Task: estimate the BLYP result for cubic Hf1 K2 O6 Ru1 [Fm-3m] (remark: doubtful: it includes the strain energy of another functional's geometry).
Answer: formation energy -2.12 eV/atom

Q: What does DFT-PBEsol give for rhombohedral Cu3 Mg2 Ni1 [R-3m]?
A: The formation energy is -0.15 eV/atom.